DFT results

With r2SCAN ΔSCF, we obtain for an In atom (with a share of the trapped electrons; neighbours O at 2.04, 2.13 and 2.22 Å; nearest metal In at 2.78 Å; 2.87 Å from the defect) at interstitial H (charge -1; as a hydroxyl; nearest metals Zn at 2.3 Å, Zn at 2.6 Å, In at 2.9 Å, In at 3.0 Å and In at 3.3 Å) in low-density non-crystalline InGaZnO4 (mass density 5.24 g/cm³) (remark: not checked against measurements; a learned potential made the glass; metals trap two of the electrons, and in HSE06 such forms are almost never as stable as charge +1; without the cell's charged background, about 0.2 eV higher per unit of positive charge) an In 3d core-level binding energy shift relative to the In average in the defect-free film of 0.40 eV.